Simulation summary

Ta4CoSi (I422), (100) surface, 6.1 Å film | HISS+SOC | DOS near EF (about ±0.2 eV) 0.672 states/eV per atom
BaCo2N2, (101) film, about 8 Å thick (on the ordered crystal's own axes), with Cu for the outermost Co | WC | DOS near EF (about ±0.2 eV) 0.458 states/eV per atom | spin polarization near the Fermi level -23.66 % | maximum spin magnetic moment on a single atom 0.749 Bohr magnetons
(0001)-oriented Mo2TaTi2 surface (R-3m), 13.9 Å film | GGA-PBEsol | DOS near EF (about ±0.2 eV) 1.198 states/eV per atom
TaV5W6, slab cut parallel to the (001) plane, about 13 Å thick ({110} on the underlying cubic axes), with Nb for the outermost V | HSE | DOS near EF (about ±0.2 eV) 0.616 states/eV per atom